Simulation summary

* Al2GaTa (I4/mmm, no. 139): r2SCAN shear modulus μ 111 GPa, elastic modulus 265 GPa
* Tc3Nb2Ca (P4/mmm, no. 123): PBEsol shear modulus μ 66 GPa, elastic modulus 172 GPa
* Sn2BaS3 (P21/m, no. 11): r2SCAN+rVV10 shear modulus μ 22 GPa, elastic modulus 54 GPa
* HfNa2Te3 (C2/m, no. 12): r2SCAN shear modulus μ 19 GPa, elastic modulus 47 GPa